Calculated properties

Crystal; Space group; System; Theory; Remark; E_vac − EF [eV]
LaNiSi2 (11-20) surface; R-3m; 3.9 Å thick layer; GGA-PBEsol; -; 3.93
Pd5Ag4Zn (110) surface; P4/mmm; 6.0 Å thick layer; HSE12; -; 4.70
BaSr2Zn (110) surface; P4/mmm; 11.2 Å thick layer; optB88-vdW; -; 1.15
MoIrAl; -; (001) thin film, thickness ≈ 11 Å, indexed as {10-10} in the underlying hexagonal cell, Cu substituted for the outermost Al; GGA-PBEsol; -; 5.28
Nb6CN2; -; (10-10) thin film, film thickness ~9 Å, plane indexed on the ordered lattice; HSE; -; 3.49
FeSi-type PtAl (001) surface; -; 7.3 Å thick layer; GGA-PBEsol; -; 4.61
YGa3Al2; P-3m1; (11-20) surface, 4.5 Å film; r²SCAN; -; 4.12
TaRh6Pt5; Cmmm; (010) surface, 11.6 Å film; r²SCAN+SOC; -; 5.15
V3Cr2Ru (110) surface; P4/mmm; 4.1 Å thick layer; HSE; -; 4.55
MgY2Sc (110) surface; P4/mmm; 5.0 Å thick layer; GGA-PBEsol; -; 2.96
LaYAgCu; -; (110) thin film, thickness of about 8 Å, with substitution of the outermost Ag by Zn; r²SCAN; -; 3.15
Hf4FePt (101) surface; P4/mcc; 6.3 Å thick layer; GGA-PBEsol; -; 3.94
Mn2Fe2Co; R3m; (11-20) surface, 7.3 Å film; GGA-PBEsol; doubtful; 4.25
UReB4 (010) surface; Cmmm; 4.6 Å thick layer; r²SCAN; -; 3.23
RhPt2B (100) surface; Pmmn; 5.6 Å thick layer; r²SCAN+SOC; doubtful: the cells may differ in a second way, such as a distortion that only some of them made, so their differences needn't come from the stated change; 5.26
LaPd2Ga (10-10) surface; R-3m; 7.6 Å thick layer; HSE; -; 3.16